First-principles data

## LaNi3Ga2 (P6/mmm, No. 191)
r2SCAN results
n(La 5d) per atom summed over filled states: 2.3
centre of gravity of the occupied La 5d states with respect to the Fermi energy: -3.18 eV
n(La 4f) per atom summed over filled states: 0.2
centre of gravity of the occupied La 4f states with respect to the Fermi energy: -2.12 eV
n(Ni 3d) per atom summed over filled states: 8.9
centre of gravity of the occupied Ni 3d states with respect to the Fermi energy: -2.17 eV

## Ca2Ir2In3Ge (Cm)
r2SCAN results
n(Ge 4s) per atom summed over filled states: 1.5
centre of gravity of the occupied Ge 4s states with respect to the Fermi energy: -8.85 eV
n(Ge 4p) per atom summed over filled states: 3.0
centre of gravity of the occupied Ge 4p states with respect to the Fermi energy: -3.37 eV

## LaCe3Ac4N8 (R-3m, No. 166)
r2SCAN results
n(La 5d) per atom summed over filled states: 1.4
centre of gravity of the occupied La 5d states with respect to the Fermi energy: -2.41 eV
n(La 4f) per atom summed over filled states: 0.2
centre of gravity of the occupied La 4f states with respect to the Fermi energy: -2.02 eV
n(Ce 5d) per atom summed over filled states: 1.5
centre of gravity of the occupied Ce 5d states with respect to the Fermi energy: -2.53 eV

## (C4N4S4Cl2)(PF6) (C2/c, No. 15)
r²SCAN+rVV10 results
n(S 3p) per atom summed over filled states: 3.5
VBM-referenced center of mass of the occupied S 3p partial DOS: -4.51 eV
n(Cl 3p) per atom summed over filled states: 4.9
VBM-referenced center of mass of the occupied Cl 3p partial DOS: -3.93 eV
n(F 2p) per atom summed over filled states: 5.6
VBM-referenced center of mass of the occupied F 2p partial DOS: -5.36 eV

## La12Co6Ga (Im-3, No. 204)
r2SCAN results
n(La 5d) per atom summed over filled states: 2.3
centre of gravity of the occupied La 5d states with respect to the Fermi energy: -1.48 eV
n(La 4f) per atom summed over filled states: 0.2
centre of gravity of the occupied La 4f states with respect to the Fermi energy: -1.15 eV
n(Co 3d) per atom summed over filled states: 7.9
centre of gravity of the occupied Co 3d states with respect to the Fermi energy: -1.70 eV

## Ag4Sb3S8 (R-3m, No. 166)
r2SCAN results
n(Ag 4d) per atom summed over filled states: 9.8
centre of gravity of the occupied Ag 4d states with respect to the Fermi energy: -3.84 eV
n(Sb 5s) per atom summed over filled states: 1.8
centre of gravity of the occupied Sb 5s states with respect to the Fermi energy: -8.91 eV
n(Sb 5p) per atom summed over filled states: 2.3
n(S 3p) per atom summed over filled states: 4.7

## RbSnP2S7 (C2)
r²SCAN+rVV10 results
n(S 3p) per atom summed over filled states: 4.5
VBM-referenced center of mass of the occupied S 3p partial DOS: -3.57 eV

## Ba2AuP3 (P21/c)
r²SCAN+rVV10 results
n(Ba 5p) per atom summed over filled states: 6.0
VBM-referenced center of mass of the occupied Ba 5p partial DOS: -13.66 eV
n(Au 5d) per atom summed over filled states: 9.6
VBM-referenced center of mass of the occupied Au 5d partial DOS: -5.19 eV
n(P 3p) per atom summed over filled states: 4.1
VBM-referenced center of mass of the occupied P 3p partial DOS: -3.33 eV

## Mn2CoInN (P4/mmm, No. 123)
r2SCAN results
n(In 5p) per atom summed over filled states: 2.6
centre of gravity of the occupied In 5p states with respect to the Fermi energy: -3.34 eV
n(N 2p) per atom summed over filled states: 4.3
centre of gravity of the occupied N 2p states with respect to the Fermi energy: -5.88 eV

## Pd5Cu2Au5 (C2/m)
r2SCAN results
n(Pd 4d) per atom summed over filled states: 9.4
centre of gravity of the occupied Pd 4d states with respect to the Fermi energy: -2.18 eV
n(Cu 3d) per atom summed over filled states: 9.8
centre of gravity of the occupied Cu 3d states with respect to the Fermi energy: -2.08 eV
n(Au 5d) per atom summed over filled states: 9.7
centre of gravity of the occupied Au 5d states with respect to the Fermi energy: -4.18 eV

## Nb2Ru3Ge2 (R3m)
r2SCAN results
n(Ge 4p) per atom summed over filled states: 2.8
VBM-referenced center of mass of the occupied Ge 4p partial DOS: -3.80 eV

## Ca2Ni4InSb3 (P-4m2, No. 115)
r2SCAN results
n(Ni 3d) per atom summed over filled states: 9.0
centre of gravity of the occupied Ni 3d states with respect to the Fermi energy: -1.80 eV
n(In 5s) per atom summed over filled states: 1.3
centre of gravity of the occupied In 5s states with respect to the Fermi energy: -5.96 eV
n(In 5p) per atom summed over filled states: 2.5
n(Sb 5s) per atom summed over filled states: 1.6

## ThZrN2Te (P2_1/m, No. 11)
r2SCAN results
n(Th 6d) per atom summed over filled states: 1.8
VBM-referenced center of mass of the occupied Th 6d partial DOS: -3.41 eV
n(Th 5f) per atom summed over filled states: 0.6
VBM-referenced center of mass of the occupied Th 5f partial DOS: -2.27 eV
n(Zr 4d) per atom summed over filled states: 2.1
VBM-referenced center of mass of the occupied Zr 4d partial DOS: -3.48 eV

## CoNi3Cu2 (P-3m1, No. 164)
r2SCAN results
n(Co 3d) per atom summed over filled states: 7.7
centre of gravity of the occupied Co 3d states with respect to the Fermi energy: -3.10 eV
n(Ni 3d) per atom summed over filled states: 8.8
centre of gravity of the occupied Ni 3d states with respect to the Fermi energy: -2.19 eV
n(Cu 3d) per atom summed over filled states: 9.8
centre of gravity of the occupied Cu 3d states with respect to the Fermi energy: -3.09 eV

## Nd2Co3Ga9 (Cmcm)
r2SCAN results
n(Nd 5d) per atom summed over filled states: 2.5
centre of gravity of the occupied Nd 5d states with respect to the Fermi energy: -2.69 eV
n(Co 3d) per atom summed over filled states: 8.0
centre of gravity of the occupied Co 3d states with respect to the Fermi energy: -1.36 eV
n(Ga 4s) per atom summed over filled states: 1.0
centre of gravity of the occupied Ga 4s states with respect to the Fermi energy: -6.46 eV

## CaScAu2Ga2 (P-3m1, No. 164)
r2SCAN results
n(Ga 4p) per atom summed over filled states: 2.8
centre of gravity of the occupied Ga 4p states with respect to the Fermi energy: -2.59 eV